[HSE06] LaCu3AlTc3O12 [R-3]: energy of formation = -1.78 eV per atom
[r2SCAN+U] Ca3Mn2Si4O14 [C2/c]: energy of formation = -3.04 eV per atom
[HSE06] NiSc3O6 [R-3]: energy of formation = -3.04 eV per atom
[r2SCAN] LaTh4N5 [I4/m]: energy of formation = -1.71 eV per atom
[r2SCAN+U] CuMgFeO3 [Cc]: energy of formation = -1.71 eV per atom
[r2SCAN] NiAs-type NiTe [P63/mmc]: energy of formation = -0.15 eV per atom [experimental value: formation enthalpy = -0.185 eV/atom (NiAs type, 298 K)]
[PBEsol] NbO2 [P-4]: energy of formation = -2.49 eV per atom [experimental value: Nb2O4 (I41/a): formation enthalpy = -387.8 kcal/mol (298 K)]
[r2SCAN] Ti4Ru3Cu3 [P4/mmm], non-spin-polarized: energy of formation = -0.50 eV per atom
[r2SCAN] TiNiPd6Te [I4/mmm]: energy of formation = -0.38 eV per atom
[r2SCAN+rVV10] PtHfTeSe6 [P2/m]: energy of formation = -0.64 eV per atom
[r2SCAN+rVV10] CuMgNiCoSe4 [P21/m]: energy of formation = -0.43 eV per atom
[r2SCAN] ZnInHfN3 [P3m1]: energy of formation = -0.76 eV per atom
[r2SCAN+rVV10] CmPS3 [P-1]: energy of formation = -1.20 eV per atom
[r2SCAN] CuZrO3 [P-1]: energy of formation = -2.40 eV per atom
[PBEsol] NaCaAgHgAs2 [P21/m]: energy of formation = -0.51 eV per atom
[r2SCAN] CuNi2Te4 [Fd-3m]: energy of formation = -0.19 eV per atom
[r2SCAN+rVV10] MoSb [Pnma]: energy of formation = 0.13 eV per atom
[r2SCAN+U] NaCr2Tc4O5F13 [C2]: energy of formation = -2.44 eV per atom
[HSE06] AlTaO4 [I41md]: energy of formation = -3.00 eV per atom
[r2SCAN] Na2SnOsO6 [P21/c]: energy of formation = -1.57 eV per atom
[r2SCAN] Cu2GaGe [P21]: energy of formation = 0.08 eV per atom
[r2SCAN] TiNbSn2 [Pmm2]: energy of formation = -0.25 eV per atom
[HSEsol] CsHgF2 [P-4m2]: energy of formation = -1.93 eV per atom
[HSE06] SrCaVWO6 [P-1]: energy of formation = -2.74 eV per atom